DFT results

When Mg2GeSiN4 [Pc, monoclinic] is calculated with LDA, the ΔH_f is -1.3 eV atom⁻¹.